Simulation summary

Pnma Nb₂C (201) on Pnma TiB (101)
functional: r2SCAN+rVV10
work per unit area to separate the interface into two free surfaces: 6.66 J/m^2
minimum interfacial distance: 2.08 Å
CPD: 0.68 eV

Fm-3m YSb(100) on P63/mmc NbSe2(0001)
functional: r2SCAN+rVV10
work per unit area to separate the interface into two free surfaces: 0.72 J/m^2
minimum interfacial distance: 2.95 Å
CPD: -1.69 eV

Zn (0001)/V₂O₅ (001) stack
functional: r2SCAN+rVV10
remark: this method failed its lab check
reversible work per unit area to separate the interface into two free surfaces: 0.67 J/m^2
work of adhesion (capped at twice the metal surface energy): 0.67 J/m^2
Young–Dupré contact angle: 81 degrees

P4̄m2 AlInP₂ (100) [zincblende (110)] on F4̄3m CdS (110)
functional: r2SCAN+rVV10
reversible work per unit area to separate the interface into two free surfaces: 1.70 J/m^2
minimum distance across the interface: 2.32 Å
dipole at the interface: 0.18 eV

Pnma SrCO₃ (100) on R3̄m YOF (0001)
functional: r2SCAN+rVV10
work per unit area to separate the interface into two free surfaces: 0.55 J/m^2
minimum interfacial distance: 2.36 Å
interfacial dipole energy: -0.58 eV

F4̄3m InP (111)B on P6₃/mmc WS₂ (0001)
functional: r2SCAN+rVV10
work per unit area to separate the interface into two free surfaces: 0.31 J/m^2
minimum interfacial distance: 2.88 Å
interfacial dipole energy: 0.29 eV

Fd3̄m La₂Hf₂O₇ (110) on Pnma MoO₃ (100)
functional: r2SCAN+rVV10
work per unit area to separate the interface into two free surfaces: 0.30 J/m^2
minimum interfacial distance: 2.35 Å
interfacial dipole energy: -0.87 eV

Cmcm ZrSi₂ (001) on Amm2 SrNb₆O₁₆ (010)
functional: r2SCAN+rVV10
remark: this method failed a lab check: work of separation
work per unit area to separate the interface into two free surfaces: 1.69 J/m^2

Pnma NiGe (001) on Fm3̄m BaO (100)
functional: r2SCAN+rVV10
remark: this method failed a lab check: work of separation
work per unit area to separate the interface into two free surfaces: 0.97 J/m^2

P63/mmc La(0001) on P63/mmc Sc2O2S(0001)
functional: r2SCAN+rVV10
remark: this method failed a lab check: work of separation
work per unit area to separate the interface into two free surfaces: 1.05 J/m^2

Fd3̄m ZnGa₂O₄ (110) on Ia3̄ Mg₃P₂ (110)
functional: r2SCAN+rVV10
work per unit area to separate the interface into two free surfaces: 2.08 J/m^2
minimum interfacial distance: 1.95 Å
interfacial dipole energy: 1.39 eV

R-3m Sb(0001) on Fd-3m PrPt2(111)
functional: r2SCAN+rVV10
work per unit area to separate the interface into two free surfaces: 1.64 J/m^2
minimum interfacial distance: 2.49 Å
CPD: 0.04 eV